Simulation summary

GGA-PBEsol predicts that Nb2AuC (P63/mmc) (+3% biaxial strain in the (11-20) plane) has a cell volume per atom of 15.1 Å3/atom. PET-OMat-S (machine-learned potential) predicts that Au₄Ni₂Li₃ (C2/m, #12) has a heat of formation of -0.29 eV atom⁻¹. HSEsol gives CaZrSiGeO₇ (P1, #1) (-1.6% isotropic strain within the (001) plane) a calculated E_g^dir of 6.424 eV. HSE06 predicts that LuMoN₃ (Ama2, #40) has a lowest photon energy hν with α ≥ 10 μm⁻¹ of 2.760 eV, a reflectance at 589 nm of 25.84 %, a 589 nm refractive index of 3.068, an extinction coefficient at 589 nm of 0.000, a 193 nm refractive index of 2.560 and an extinction coefficient at 193 nm of 1.747. r²SCAN gives CdPbO₃ (R3̄, #148) a heat of formation of -1.15 eV atom⁻¹. HSE06 predicts that Ti₄PtNiAl₆ (Imm2, #44) (+1% isotropic strain within the (001) plane) has an electronic DOS in a window of about ±0.4 eV centered on the Fermi energy of 0.467 states/eV per atom, an E_strain of 2.265 meV/atom and a mean in-plane stress σ_∥ (positive = tensile) of 2.236 GPa. GGA-PBEsol gives Sc₄NiPt₂Pd (R3̄m, #166) a heat of formation of -0.97 eV atom⁻¹. r²SCAN predicts that MgNi₂Te₃ (P6₃22, #182) (-0.8% isotropic strain within the (0001) plane) has a lattice parameter a of 7.045 Å, a c lattice constant of 5.804 Å, a density of 6.983 g/cc, a nearest-neighbor distance averaged over all atoms of 2.720 Å, a minimum first-shell distance around Te of 2.679 Å and a largest Te–ligand distance in the first coordination shell of 2.803 Å. GGA-PBEsol predicts that UAuCu4 (F-43m) (+1.6% uniaxial strain along [001]) (remark: not the ground state) has an electronic DOS in a window of about ±0.2 eV centered on the Fermi energy of 1.806 states/eV per atom, a spin polarization near the Fermi level of 80.37 %, an E_strain of 1.259 meV/atom and a σ_uniaxial (tensile > 0) of 1.923 GPa. GGA-PBEsol gives RbAlS₂ (P4₂/m, #84) (remark: without LO-TO splitting) a highest-frequency Γ mode without LO–TO splitting of 530 1/cm. HSE06 predicts that LaIrBiO₆ (P3̄1c, #163) has a maximum atom-resolved spin moment of 0.749 Bohr magnetons. LAK gives Ta3ReS8 (P-6m2) (+4.5% biaxial strain in the (0001) plane, other dimensions held) an electronic DOS in a window of about ±0.4 eV centered on the Fermi energy of 0.584 states/eV per atom. PET-OMat-S (machine-learned potential) gives Ir4CuPt3 (Fmm2) a cell volume per atom of 14.7 Å3/atom. GGA-PBEsol predicts that Na₃PuO₄ (Fmmm, #69) (+3.6% isotropic strain within the (001) plane) has a frequency of the lowest Γ-point optical mode (negative values denote imaginary frequencies) of 31.54 1/cm. optPBE-vdW gives Ti₆Ga₂C (Fm3̄m, #225) a cell volume per atom of 15.4 Å3/atom. PET-OMat-S (machine-learned potential) gives Co₂In₃ (P3̄m1, #164) a heat of formation of 0.06 eV atom⁻¹.